Calculated properties

Ru(acac)(CO)2 adsorbed on Ru(0001) precovered with 15.7 Si per nm², 1.59 nm² cell, acac: acetylacetonate
functional: RPBE//rev-vdW-DF2
remark: the same calculation in rev-vdW-DF2 missed its lab check on clean surfaces; the search may have missed a lower arrangement of the layer; it binds differently on the clean surface
shift in adsorption energy vs. the clean surface (positive if weaker): -1.18 eV

H2 adsorbate on the Mo(110) slab with a pre-existing adlayer of 1.7 Cp rings/nm², periodic surface cell of 1.75 square nanometres
functional: r²SCAN+rVV10//rev-vdW-DF2
remark: the same calculation in rev-vdW-DF2 missed its lab check on clean surfaces; it may split as it lands; the clean surface's cell may differ in width
shift in adsorption energy vs. the clean surface (positive if weaker): 0.00 eV

atomic O adsorbed on Ir(211) precovered with 7.7 O per nm², 1.82 nm² cell
functional: rev-vdW-DF2
remark: this method missed its lab check on clean surfaces; the clean surface's cell may differ in width
shift in adsorption energy vs. the clean surface (positive if weaker): 1.28 eV